DFT results

| formula | system | method | remark | result |
|---|---|---|---|---|
| Ga at the fcc Cu Σ13 (320)[001] symmetric tilt boundary | 1 solute atom per 0.69 nm² | DFT (r2SCAN) | not checked against measurements | free-surface segregation energy from a substitutional site in bulk Cu (negative if bound) (solute at its most stable site on either fracture surface) -0.51 eV |
| Cu(111)/Si-terminated 3C-SiC(111) coincidence interface containing V | one solute per 0.72 nm² of interface, lattice-matched at 13:9 surface cells with a 13.9° twist, mismatch strain of -1.4% and -1.4% taken up by SiC | DFT (r2SCAN) | not checked against measurements; an idealized interface, with no sites tried inside the SiC; the conductor would break within itself first | free-surface segregation energy from a substitutional site in bulk Cu (negative if bound) (solute on the Cu fracture surface) -0.02 eV |